A Mn_In center in bixbyite In2O3 (charge 0, spin 2, on the In site with 6 O at a mean 2.19 Å, about C2 symmetry, nucleus: In with 6 O at 2.14 to 2.20 Å, 3.39 Å from the atom with the most spin, mean of 2 alike) was studied in HSE, where its ¹¹⁵In nuclear quadrupole coupling constant equals 156 MHz, its asymmetry parameter of the electric-field-gradient (EFG) tensor equals 0.27, its local spin population from Voronoi analysis equals 0.003 electrons, its integrated s spin density inside the atomic PAW sphere equals 0.001 electrons and its p-orbital spin population in the atom's PAW sphere equals 0.002 electrons.